According to PBEsol, the (110) surface of Au3Ag2 (P4/m) (9.0 Å film) has an E_surf of 1.29 J/m².

At the PBEsol level, the CsAlSe2(110) surface (Ama2) (slab thickness = 11.0 Å) shows an E_surf of 0.44 J/m².